crystal & case & theory & remark & result \\
\hline
O-vacancy defect in an a-In-Hf-O film composition of In:Hf = 5:1 (atomic) & EF at the CBM, referenced to ½O₂ & DFT-HSE06 & a learned potential made the glass; not checked against measurements & std. dev. of formation energy over sites, q = +2 0.52 eV \\
F on O's site in amorphous Ga-Zn oxide (Ga:Zn = 2:1) & Fermi level at the conduction band minimum, against ½F2 and ½O2 & HSE06 (relaxed in HSE06) & a learned potential made the glass; not checked against measurements & std. dev. of formation energy over sites, q = +1 0.42 eV; std. dev. of formation energy over sites, q = -1 0.51 eV \\
extra H atom placed interstitially in amorphous In-Ga-Sn-Zn oxide with In:Ga:Sn:Zn = 2:1:1:2 & EF at the CBM, referenced to ½H₂ & HSE06 (relaxed in HSE06) & a learned potential made the glass; not checked against measurements & std. dev. of formation energy over sites, q = +1 0.23 eV; width (standard deviation) of the distribution of formation energies over sites for charge -1 (hydride centers only at -1) 0.29 eV \\
Cl on O's site in amorphous Ga-Zn oxide (Ga:Zn = 1:1) & Fermi level at the conduction band minimum, against ½Cl2 and ½O2 & HSE06 (relaxed in HSE06) & a learned potential made the glass; not checked against measurements & std. dev. of formation energy over sites, q = +1 0.33 eV \\
H interstitial in 1:1:1 (In:Sn:Zn) amorphous In-Sn-Zn oxide & EF at the CBM, referenced to ½H₂ & DFT-HSE06 & a learned potential made the glass; not checked against measurements; some of its traps are shallow in r2SCAN, and may ionise in a larger cell & std. dev. of formation energy over sites, q = -1 0.48 eV \\
a-Sn-Zn-O (Sn:Zn = 1:1) containing an H_i defect & EF at the CBM, referenced to ½H₂ & DFT-r2SCAN & a learned potential made the glass; not checked against measurements; some of its traps are shallow in r2SCAN, and may ionise in a larger cell & std. dev. of formation energy over sites, q = -1 0.40 eV \\
H_O (one H on an O site) in amorphous In-W-Zn oxide with In:W:Zn = 3:1:2 & EF = EC, with ½O₂ and ½H₂ as reference states & DFT-HSE06 & a learned potential made the glass; not checked against measurements; single trapped electrons weren't searched, and may be lower in hybrids; at some sites another trap is over 1 eV lower & std. dev. of formation energy over sites, q = -1 0.69 eV \\
a-In-Ga-O (In:Ga = 1:1) containing an Cl_i defect & EF at the CBM, referenced to ½Cl₂ & DFT-r2SCAN & a learned potential made the glass; not checked against measurements & std. dev. of formation energy over sites, q = -1 0.26 eV \\
interstitial H in amorphous In-Si-Zn oxide (In:Si:Zn = 3:1:2) & Fermi level at the conduction band minimum, against ½H2 & DFT-HSE06 & a learned potential made the glass; not checked against measurements; some of its traps are shallow in r2SCAN, and may ionise in a larger cell & std. dev. of formation energy over sites, q = -1 0.46 eV \\
substitutional H on an O site in amorphous indium niobium oxide (In/Nb = 5/1) & EF = EC, with ½O₂ and ½H₂ as reference states & HSE06 (relaxed in HSE06) & a learned potential made the glass; not checked against measurements; single trapped electrons weren't searched, and may be lower in hybrids; some of its traps are shallow in r2SCAN, and may ionise in a larger cell & std. dev. of formation energy over sites, q = -1 0.39 eV \\
a-In-Al-O (In:Al = 2:1) containing an H_i defect & EF at the CBM, referenced to ½H₂ & DFT-HSE06 & a learned potential made the glass; not checked against measurements & std. dev. of formation energy over sites, q = +1 0.17 eV; width (standard deviation) of the distribution of formation energies over sites for charge -1 (hydride centers only at -1) 0.24 eV \\
O-vacancy defect in an a-In-Si-O film composition of In:Si = 14:1 (atomic) & EF at the CBM, referenced to ½O₂ & HISS & a learned potential made the glass; not checked against measurements & std. dev. of formation energy over sites, q = +2 0.76 eV \\
H interstitial in 3:1:2 (In:Hf:Zn) amorphous In-Hf-Zn oxide & EF at the CBM, referenced to ½H₂ & DFT-r2SCAN & a learned potential made the glass; not checked against measurements & std. dev. of formation energy over sites, q = +1 0.27 eV; width (standard deviation) of the distribution of formation energies over sites for charge -1 (hydride centers only at -1) 0.32 eV \\
an O vacancy holding one H in amorphous In-Sn oxide (In:Sn = 1:1) & Fermi level at the conduction band minimum, against ½O2 and ½H2 & HISS & a learned potential made the glass; not checked against measurements & std. dev. of formation energy over sites, q = +1 0.42 eV \\